{"formula": "intermetallic Pd2CuAl", "sg": "#69", "xc": "LDA", "density of states within about 0.4 eV of the Fermi level [states/eV per atom]": 0.264}
{"formula": "intermetallic IrPt5", "sg": "#123", "xc": "r²SCAN", "density of states within about 0.4 eV of the Fermi level [states/eV per atom]": 1.371, "highest zone-centre vibration of the computed cell [cm⁻¹]": 190.0}